## FeCo9 in P-6m2, +4.5% uniaxial strain along [1-100], other dimensions held
PBE results
mean distance to the closest neighbouring atom: 2.478 Å
shortest Co–X distance (X in the first shell): 2.469 Å
largest Co–ligand distance in the first coordination shell: 2.597 Å

## ScAl<sub>3</sub>N<sub>4</sub> in Cm, under biaxial strain of +2% in the (100) plane, other dimensions fixed
r2SCAN results
mean distance to the closest neighbouring atom: 1.927 Å
shortest N–X distance (X in the first shell): 1.860 Å
largest N–ligand distance in the first coordination shell: 2.154 Å

## NbWTe4, two-dimensional structure, in-plane strain: +1.5%, biaxial
PBE results
mean distance to the closest neighbouring atom: 2.763 Å
height difference Δz between the highest and lowest atoms: 3.771 Å
shortest Te–X distance (X in the first shell): 2.740 Å
largest Te–ligand distance in the first coordination shell: 2.841 Å

## TiMoRu<sub>6</sub> in P-6m2, under biaxial strain of +1.6% in the (11-20) plane, other dimensions fixed
PBEsol results
mean distance to the closest neighbouring atom: 2.682 Å
shortest Ti–X distance (X in the first shell): 2.668 Å
largest Ti–ligand distance in the first coordination shell: 2.773 Å

## Zr<sub>3</sub>Mo<sub>3</sub>Si<sub>2</sub> in R32, under biaxial strain of +2% in the (0001) plane, other dimensions fixed
PBEsol results
mean distance to the closest neighbouring atom: 2.635 Å
shortest Mo–X distance (X in the first shell): 2.586 Å
largest Mo–ligand distance in the first coordination shell: 3.221 Å

## GdCoNi4 in Cmmm, #65, +1.5% axial strain along [100] at fixed cross-section
PBEsol results
mean distance to the closest neighbouring atom: 2.454 Å
shortest Gd–X distance (X in the first shell): 2.799 Å
largest Gd–ligand distance in the first coordination shell: 3.155 Å

## MgZn4S5 in R3m, +3% biaxial strain in the (0001) plane, other dimensions held
PBE results
mean distance to the closest neighbouring atom: 2.396 Å
shortest S–X distance (X in the first shell): 2.380 Å
largest S–ligand distance in the first coordination shell: 2.504 Å

## CdZnS<sub>2</sub> in R3m, +1.12% shear, axes [11-20] and [1-100]
PBE results
mean distance to the closest neighbouring atom: 2.408 Å
shortest Zn–X distance (X in the first shell): 2.346 Å
largest Zn–ligand distance in the first coordination shell: 2.429 Å

## Hf<sub>3</sub>TiO<sub>8</sub> in Amm2
PBE results
remark: doubtful
mean distance to the closest neighbouring atom: 2.014 Å
mean Ti-site bond distance (CN = 4): 1.970 Å

## chromium thiophosphate, freestanding sheet, +0.5% in-plane biaxial strain
PBEsol results
mean distance to the closest neighbouring atom: 2.108 Å
height difference Δz between the highest and lowest atoms: 3.605 Å
shortest Cr–X distance (X in the first shell): 2.363 Å
largest Cr–ligand distance in the first coordination shell: 2.419 Å

## MnGa<sub>2</sub>Al in Fm-3m, using the MnPt<sub>2</sub>Al cell parameters
PBE results
mean distance to the closest neighbouring atom: 2.683 Å
mean Ga-site bond distance (CN = 8): 2.683 Å

## Ca2BiTaO6 in P4/mmm, on the lattice of Sr2BiTaO6
LDA results
mean distance to the closest neighbouring atom: 2.208 Å
mean Ca-site bond distance (CN = 12): 2.967 Å

## antimony sulfobromide, freestanding sheet
LDA results
mean distance to the closest neighbouring atom: 2.738 Å
height difference Δz between the highest and lowest atoms: 6.053 Å
cell length a: 3.913 Å
b-axis lattice constant: 5.398 Å
mean Sb-site bond distance (CN = 6): 2.739 Å

## LaPd<sub>5</sub> in P6/mmm, using the LaNi<sub>5</sub> cell parameters
PBE results
mean distance to the closest neighbouring atom: 2.531 Å
Pd-site bond distance averaged over the first neighbor shell: 2.473 Å

## In<sub>3</sub>GaTeSe<sub>3</sub> in Cm, [001] axis strained by +2%, remaining dimensions unchanged
PBE+D3(BJ) results
mean distance to the closest neighbouring atom: 2.635 Å
shortest Ga–X distance (X in the first shell): 2.541 Å
largest Ga–ligand distance in the first coordination shell: 2.684 Å

## Nb<sub>4</sub>Co<sub>7</sub>Ge<sub>6</sub> in Im-3m, using the Zr<sub>4</sub>Co<sub>7</sub>Ge<sub>6</sub> cell parameters
PBEsol results
mean distance to the closest neighbouring atom: 2.505 Å
mean Nb-site bond distance (CN = 12): 2.776 Å

## CoNi<sub>3</sub>Si<sub>4</sub> in Pm, +1.5% shear, axes [100] and [010]
PBE results
mean distance to the closest neighbouring atom: 2.279 Å
shortest Co–X distance (X in the first shell): 2.265 Å
largest Co–ligand distance in the first coordination shell: 2.369 Å

## Zn<sub>2</sub>SeTe in P-6m2, using the Fe<sub>2</sub>SeTe cell parameters
PBE results
remark: doubtful
mean distance to the closest neighbouring atom: 2.557 Å
mean Zn-site bond distance (CN = 8): 2.626 Å

## TaW<sub>3</sub>O<sub>8</sub> in Pmmm, under biaxial strain of -2.25% in the (100) plane, other dimensions fixed
PBE results
mean distance to the closest neighbouring atom: 1.957 Å
shortest W–X distance (X in the first shell): 1.945 Å
largest W–ligand distance in the first coordination shell: 2.037 Å

## WTeO6, sheet
PBE results
mean distance to the closest neighbouring atom: 1.855 Å
height difference Δz between the highest and lowest atoms: 6.823 Å
cell length a: 3.753 Å
b-axis lattice constant: 3.781 Å
mean Te-site bond distance (CN = 5): 1.958 Å

## NiCl2, sheet, +2.4% biaxial strain in its plane
PBEsol results
mean distance to the closest neighbouring atom: 2.378 Å
height difference Δz between the highest and lowest atoms: 2.514 Å
shortest Ni–X distance (X in the first shell): 2.378 Å
largest Ni–ligand distance in the first coordination shell: 2.378 Å

## VTa2NbO8 in Cmmm, -3% biaxial strain in the (010) plane, other dimensions held
PBEsol results
mean distance to the closest neighbouring atom: 1.959 Å
shortest Ta–X distance (X in the first shell): 1.943 Å
largest Ta–ligand distance in the first coordination shell: 2.047 Å

## AlBNAs in R3m, on the lattice of AlBNP
PBEsol results
mean distance to the closest neighbouring atom: 1.754 Å
mean As-site bond distance (CN = 3): 1.999 Å

## InCrO3 in R3c, +2% biaxial strain in the (10-10) plane, other dimensions held
PBE results
mean distance to the closest neighbouring atom: 2.044 Å
shortest O–X distance (X in the first shell): 2.011 Å
largest O–ligand distance in the first coordination shell: 2.310 Å

## NaI in Fm-3m, -4.5% uniaxial strain along [111], other dimensions held
PBEsol results
mean distance to the closest neighbouring atom: 3.151 Å
shortest I–X distance (X in the first shell): 3.151 Å
largest I–ligand distance in the first coordination shell: 3.151 Å

## YSc4AlN6 in Pm, +1.2% shear strain between [001] and [010]
PBEsol results
mean distance to the closest neighbouring atom: 2.179 Å
shortest Al–X distance (X in the first shell): 2.100 Å
largest Al–ligand distance in the first coordination shell: 2.180 Å

## Sc<sub>2</sub>PdO<sub>3</sub>S in P-6m2, using the Sc<sub>2</sub>CuO<sub>3</sub>S cell parameters
PBEsol results
mean distance to the closest neighbouring atom: 2.066 Å
mean Pd-site bond distance (CN = 3): 1.897 Å

## Ga<sub>2</sub>SeS in P6<sub>3</sub>mc, under biaxial strain of -1.5% in the (0001) plane, other dimensions fixed
r2SCAN+D3(BJ) results
mean distance to the closest neighbouring atom: 2.375 Å
shortest Ga–X distance (X in the first shell): 2.337 Å
largest Ga–ligand distance in the first coordination shell: 2.427 Å

## Cd<sub>2</sub>STe in P3m1, [11-20] axis strained by +1%, remaining dimensions unchanged
PBEsol results
mean distance to the closest neighbouring atom: 2.630 Å
shortest Cd–X distance (X in the first shell): 2.523 Å
largest Cd–ligand distance in the first coordination shell: 2.833 Å

## LaPt2GeGa in Pmm2, on the lattice of LaPt2GeSi
PBEsol results
mean distance to the closest neighbouring atom: 2.618 Å
Ga-site bond distance averaged over the first neighbor shell: 2.498 Å

## Mn<sub>3</sub>Fe<sub>3</sub>Ge<sub>2</sub> in P-6m2, [0001] axis strained by -4.5%, remaining dimensions unchanged
PBEsol results
mean distance to the closest neighbouring atom: 2.425 Å
shortest Mn–X distance (X in the first shell): 2.410 Å
largest Mn–ligand distance in the first coordination shell: 2.645 Å

## HfWTi<sub>2</sub>O<sub>8</sub> in Pmmm, under biaxial strain of +2.4% in the (001) plane, other dimensions fixed
PBEsol results
mean distance to the closest neighbouring atom: 2.018 Å
shortest W–X distance (X in the first shell): 1.989 Å
largest W–ligand distance in the first coordination shell: 2.016 Å